Computed values

According to r2SCAN meta-GGA, K4Au2PSb (Amm2, #38) has a volume of 31.3 Å³/atom.
According to HSE06 hybrid DFT, a neutral missing Ti atom (v_Ti) (8-fold site) in Ti3Mo2Ni (P4/mmm, #123) (24-atom cell) has an average DOS within approximately ±0.4 eV of the Fermi level of 0.808 states/eV per atom.